Within r2SCAN+rVV10, a gain peak (mostly the symmetric C-H stretch of CH3 bonded to N) in the infrared difference spectrum (after less before, reacting groups only, field normal to the surface, 20 cm-1 line width) of the step Ge-H* + Hf(NMe2)4 → Ge-Hf(NMe2)3* + HNMe2 on hydrogen-terminated germanium (100)-(2×1) with one hydrogen atom at each end of every dimer (1.3 nm² cell) (remark: not checked against measurements; this method's intensities are noisy on Si and Ge, and weak ones by twofold or more; the product may have lower forms) is found to have an IR intensity gain per cell, expressed as a single line of equal peak height of 64 km/mol.

Within r2SCAN+rVV10, a gain peak (mostly the bend of CH bonded to two C and Hf; the higher in wavenumber of 2 such) in the infrared difference spectrum (after less before, reacting groups only, field normal to the surface, 20 cm-1 line width) of the step Si-H* + HfCp(NMe2)3 → Si-Hf(C5H5)(NMe2)2* + HNMe2 on hydrogen-terminated silicon (100)-(2×1) with one hydrogen atom at each end of every dimer (1.2 nm² cell) (remark: not checked against measurements; this method's intensities are noisy on Si and Ge, and weak ones by twofold or more; the product may have lower forms) is found to have an IR intensity gain per cell, expressed as a single line of equal peak height of 5.2 km/mol.

Within r2SCAN+rVV10, a gain peak (mostly the antisymmetric N-H stretch of hydrogen-bonded NH2 bonded to Si) in the infrared difference spectrum (after less before, reacting groups only, field normal to the surface, 20 cm-1 line width) of the step Mo(CO)6 → Mo(CO)5* + CO on β-Si$_3$N$_4$(0001) with surface densities of 6.0 nm⁻² for NH$_2$ and 6.0 nm⁻² for NH (1.5 nm² cell) (remark: not checked against measurements; the product may have lower forms) is found to have an IR intensity gain per cell, expressed as a single line of equal peak height of 20 km/mol.

Within r2SCAN+rVV10, a gain peak (mostly the symmetric C-H stretch of CH3 bonded to Si) in the infrared difference spectrum (after less before, reacting groups only, field normal to the surface, 20 cm-1 line width) of the step O-H* + SiMe3Cl → O-SiMe3* + HCl on OH-covered monoclinic HfO$_2$($\bar{1}$11) (2.3 terminal OH nm⁻², 2.3 bridging OH nm⁻²) (1.3 nm² cell) (remark: not checked against measurements; the product may have lower forms) is found to have an IR intensity gain per cell, expressed as a single line of equal peak height of 1.6 km/mol.

A gain peak (mostly the symmetric C-H stretch of CH3 bonded to Si) in the infrared difference spectrum (after less before, reacting groups only, field normal to the surface, 20 cm-1 line width) of the step O-H* + SiMe3(NMe2) → O-SiMe3* + HNMe2 on OH-terminated wurtzite ZnO(0001) (5.6 bridging OH nm⁻²) (1.1 nm² cell) was studied in r2SCAN+rVV10 (remark: not checked against measurements; the slab has an unscreened polarization field; the product may have lower forms), where its IR intensity gain per cell, expressed as a single line of equal peak height equals 3.3 km/mol.

Within r2SCAN+rVV10, a gain peak (mostly the antisymmetric deformation of CH3 bonded to C) in the infrared difference spectrum (after less before, reacting groups only, field normal to the surface, 20 cm-1 line width) of the step O-H* + Hf(MeCp)2Me(OMe) → O-Hf(MeCp)2(OMe)* + CH4 on OH-terminated α-Al$_2$O$_3$(0001) with 15.3 bridging OH nm⁻² (1.4 nm² cell) (remark: not checked against measurements; the product may have lower forms) is found to have an IR intensity gain per cell, expressed as a single line of equal peak height of 11 km/mol.

Within r2SCAN+rVV10, a gain peak (mostly the antisymmetric deformation of CH3 bonded to C) in the infrared difference spectrum (after less before, reacting groups only, field normal to the surface, 20 cm-1 line width) of the step O-H* + Si(nPr)(OMe)3 → O-Si(nPr)(OMe)2* + MeOH on amorphous SiO$_2$ surface with 4.1 OH groups per nm² (1.5 nm² cell) (remark: not checked against measurements; one small patch, and a learned potential made the glass; the product may have lower forms) is found to have an IR intensity gain per cell, expressed as a single line of equal peak height of 9.6 km/mol.

A gain peak (mostly the symmetric Si-H stretch of SiH3 bonded to Si) in the infrared difference spectrum (after less before, reacting groups only, field normal to the surface, 20 cm-1 line width) of the step Si2H6(g) → SiH3* + SiH3* (at the two atoms of one dimer (bare Si and bare Si)) on otherwise H-covered Si0.25Ge0.75(001)-2×1 (2.5 nm² cell) was studied in r2SCAN+rVV10 (remark: not checked against measurements; this method's intensities are noisy on Si and Ge, and weak ones by twofold or more; the product may have lower forms), where its IR intensity gain per cell, expressed as a single line of equal peak height equals 42 km/mol.

Within r2SCAN+rVV10, a gain peak (mostly the O-H stretch of weakly hydrogen-bonded OH bonded to three In; the higher in wavenumber of 2 such) in the infrared difference spectrum (after less before, reacting groups only, field normal to the surface, 20 cm-1 line width) of the step O-H* + HfCl4 → O-HfCl3* + HCl on hydroxylated (111) facet of bixbyite-structured In$_2$O$_3$ with 3.4 bridged OH groups/nm² (1.8 nm² cell) (remark: not checked against measurements; the product may have lower forms) is found to have an IR intensity gain per cell, expressed as a single line of equal peak height of 87 km/mol.

A gain peak (mostly the C-H stretch of CH3 bonded to N) in the infrared difference spectrum (after less before, reacting groups only, field normal to the surface, 20 cm-1 line width) of the step N-H* + Hf(NEtMe)4 → N-Hf(NEtMe)3* + HNEtMe on AlN(10$\bar{1}$0) passivated with one NH$_2$ group on every outermost Al and one H atom on every outermost N (0.9 nm² cell) was studied in r2SCAN+rVV10 (remark: not checked against measurements; noisy force constants; the product may have lower forms), where its IR intensity gain per cell, expressed as a single line of equal peak height equals 50 km/mol.

Within r2SCAN+rVV10, a gain peak (mostly the O-H stretch of OH bonded to Ga) in the infrared difference spectrum (after less before, reacting groups only, field normal to the surface, 20 cm-1 line width) of the step H2O(g) → OH* + H* (at two bonded surface atoms (bare Ga and bare N)) on clean GaN(10-10) (1.3 nm² cell) (remark: not checked against measurements; the product may have lower forms) is found to have an IR intensity gain per cell, expressed as a single line of equal peak height of 1.0 km/mol.